DFT results

compound, space group, method, shortest S–neighbor distance in the first coordination shell [Å], longest center-to-vertex distance in the S coordination polyhedron [Å]
W4Se7S, Cm, PBE+D3(BJ), 2.410, 2.417
zirconium(IV) sulfide, P21/c, DFT (PBEsol), 2.474, 2.653